Computed values

With RPBE//rev-vdW-DF2, we obtain for an adlayer of CH3C on Si-terminated PtSi(011) (axes b < a < c) (1.58 nm² cell) (remark: not checked against measurements; the surface itself rearranges) an E_f per adsorbate at 2.5 nm⁻² (average, referenced to CH₄(g) and H₂(g)) of 3.01 eV, an E_f per adsorbate at 3.8 nm⁻² (average, referenced to CH₄(g) and H₂(g)) of 3.02 eV, an E_f per adsorbate at 7.6 nm⁻² (average, referenced to CH₄(g) and H₂(g)) of 3.24 eV and an E_f per adsorbate at 8.9 nm⁻² (average, referenced to CH₄(g) and H₂(g)) of 3.47 eV.
Calculations on NH₂ adlayer on the Al-terminated θ-CuAl₂(001) surface (supercell area of 1.46 nm²) with RPBE//rev-vdW-DF2 (remark: not checked against measurements; the surface itself rearranges) yield an E_f per adsorbate at 8.2 nm⁻² (average, referenced to NH₃(g) and H₂(g)) of -0.48 eV and an E_f per adsorbate at 10.9 nm⁻² (average, referenced to NH₃(g) and H₂(g)) of -0.36 eV.
With r2SCAN+rVV10//rev-vdW-DF2, we obtain for an adlayer of atomic Br on Si-terminated TiSi(210) (axes b < c < a) (0.97 nm² cell) (remark: not checked against measurements) an E_f per adsorbate at 9.2 nm⁻² (average, referenced to Br₂(g)) of -1.59 eV and an E_f per adsorbate at 10.3 nm⁻² (average, referenced to Br₂(g)) of -1.37 eV.
With RPBE//rev-vdW-DF2, we obtain for NiAl(100)-Al surface carrying an atomic N adlayer (supercell area of 1.0 nm²) (remark: not checked against measurements; lies above a mixture of thinner and denser layers in rev-vdW-DF2) an E_f per adsorbate at 6.0 nm⁻² (average, referenced to N₂(g)) of -0.95 eV, an E_f per adsorbate at 8.0 nm⁻² (average, referenced to N₂(g)) of -0.98 eV and an E_f per adsorbate at 10.0 nm⁻² (average, referenced to N₂(g)) of -0.94 eV.
With optB88-vdW//rev-vdW-DF2, we obtain for CH₃C adsorbed on Rh(211) (supercell area of 1.07 nm²) an E_f per adsorbate at 9.4 nm⁻² (average, referenced to CH₄(g) and H₂(g)) of 1.50 eV and an E_f per adsorbate at 11.2 nm⁻² (average, referenced to CH₄(g) and H₂(g)) of 1.83 eV.
With optB88-vdW//rev-vdW-DF2, we obtain for CN adsorbed on Ru(10-11) (supercell area of 0.93 nm²) an integral formation energy per adsorbate at 9.7 nm⁻² coverage, vs. CH₄(g), NH₃(g) and H₂(g) of 2.05 eV and an integral formation energy per adsorbate at 10.8 nm⁻² coverage, vs. CH₄(g), NH₃(g) and H₂(g) of 2.26 eV.
With RPBE//rev-vdW-DF2, we obtain for atomic Si adsorbed on Si-terminated NiSi₂(111) (supercell area of 1.15 nm²) (remark: not checked against measurements; lies above a mixture of thinner and denser layers in rev-vdW-DF2) an E_f per adsorbate at 5.2 nm⁻² (average, referenced to SiH₄(g) and H₂(g)) of 0.17 eV, an E_f per adsorbate at 10.4 nm⁻² (average, referenced to SiH₄(g) and H₂(g)) of 0.16 eV and an E_f per adsorbate at 13.0 nm⁻² (average, referenced to SiH₄(g) and H₂(g)) of 0.17 eV.
With r2SCAN+rVV10//rev-vdW-DF2, we obtain for an adlayer of Cp on Mo(321) (supercell area of 1.11 nm²) (remark: not checked against measurements; a forced packing, past saturation) an E_f per adsorbate at 4.5 nm⁻² (average, referenced to CH₄(g) and H₂(g)) of 4.95 eV and an E_f per adsorbate at 5.4 nm⁻² (average, referenced to CH₄(g) and H₂(g)) of 5.49 eV.